Within MGGAC, Al5SiS4 (I4/m, #87) (at 8 GPa) is found to have a density of states within about 0.2 eV of the Fermi level of 0.239 states/eV per atom.
the Ru-Ag-Cu-Ni compound Ru4Ag2CuNi5 (Cm, #8) (Cm order with 44% unlike pairs) was studied in HSE06, where its calculated band gap equals 0.00 eV.
BiInSb2Te6 (Imm2) was studied in r2SCAN, where its volume equals 32.4 Å³ per atom.
NaAu3HfTe4 (P-43m) (+2.4% biaxial strain in the (001) plane) was studied in TPSS, where its electron effective mass equals 0.13 electron masses.